Simulation summary

According to a collision-limit estimate on ωB97M(2)//PBE0-D3(BJ), the gas-phase reaction Pt(CO)3(PH3) → Pt(CO)2(PH3) + CO (remark: not checked against measurements) has a log10 of the upper limit to the high-pressure-limit rate constant (s⁻¹) at 200 °C of 11.5 and a log10 of the upper limit to the high-pressure-limit rate constant (s⁻¹) at 300 °C of 12.8.
According to HSE06, the C_Si-F_C complex in 4H-SiC (lowest-energy configuration for each charge state) (remark: not checked against measurements) has a minimum eigenvalue of the elastic dipole tensor P(q = +1), electron chemical potential at the VBM (positive for a defect that expands the host) of -14.7 eV, an intermediate principal value of the elastic dipole tensor (positive = expansive) for charge state +1, Fermi level at the VBM of -3.9 eV and a largest elastic dipole eigenvalue at charge +1, Fermi energy at the valence-band maximum (positive if the lattice expands) of 6.6 eV.
At the ωB97M-V//PBE0-D3(BJ) level, the gas-phase reaction IrHF5 → IrF4 + HF (remark: not checked against measurements) shows a ΔrH(298 K) of -211.8 kJ/mol, a ΔG_rxn at 298 K and 1 bar of -254 kJ/mol, a ΔG_rxn at 500 K and 1 bar of -282 kJ/mol and a ΔG_rxn at 700 K and 1 bar of -310 kJ/mol.
According to rev-vdW-DF2, H2 adsorbed on Ni-terminated δ-Ni2Si(100) (axes b < a < c) has a zero-point energy change on adsorption (ΔZPE) of 0.12 eV, a total net Bader charge summed over the adsorbate atoms of -0.02 e, a ΔΦ (after minus before adsorption) at one adsorbate per 1.05 nm² of -0.20 eV and a maximum harmonic vibrational wavenumber of the adsorbate of 3011 cm⁻¹.
At the HSE06 level, a single water molecule incorporated molecularly or as two hydroxyl groups in melt-quenched amorphous InGaZnO4 (3 K/ps) (at a site beside a void where it rests at charge 0 as two hydroxyls, with O bonded to Ga at 1.91 Å, Zn at 2.01 Å, Zn at 2.09 Å, and O bonded to Ga at 2.01 Å, In at 2.26 Å) (remark: a learned potential made the glass; not checked against measurements, and a related check on crystals missed; one site in one model) shows an E_2OH − E_molecule of -1.19 eV.
At the r²SCAN level, an O atom (bonded to 3 Zn; 3.94 Å from the defect) at interstitial H (charge +1; as a hydroxyl; nearest metals In at 2.5 Å, Ga at 2.7 Å, In at 2.7 Å, In at 2.9 Å and Ga at 2.9 Å) in amorphous oxide with a metal composition of In:Ga:Zn = 2:1:2 (remark: not checked against measurements; a learned potential made the glass; without the cell's charged background, about 0.2 eV higher per unit of positive charge; with the core hole its sign may differ) shows an initial-state chemical shift of the O 1s binding energy from its mean in the defect-free film of 0.29 eV and an initial-state O 1s core-level binding energy shift relative to the same atom in the defect-free structure of 0.19 eV.
According to optB86b-vdW on r2SCAN geometries, the Cu_Zr defect in ZrB2 [P6/mmm] (remark: not checked against measurements; may not be converged with the cell's size) has an E_sol(Cu), μ_Cu = E_bulk(Cu), μ_Zr = E_bulk(Zr) of 4.95 eV.
At the DD-PBE0 level, substitutional F on the O site in amorphous In-Zn-O (In:Zn = 1:3) (4-fold O site, pre-defect Zn–O distances 1.92/1.96/1.99/2.02 Å) (remark: a learned potential made the glass; not checked against measurements; one site in one model; includes a lasting rearrangement of the glass) shows a V_O filling energy per ½F2 (charge 0 vacant, +1 occupied, εF at the CBM, negative if energy is released) of -4.56 eV and a V_O filling energy per ½F2 (charge +2 vacant, +1 occupied, εF at the CBM, negative if energy is released) of -4.45 eV.